First-principles data

## monoclinic InGa2P3(100) surface in C2/m, 17.9 Å thick
MS-B86bl results
electron affinity (EA): 3.86 eV

## rhombohedral BaSrSbI(11-20) surface in R3m, 4.9 Å thick
r²SCAN results
electron affinity (EA): 1.98 eV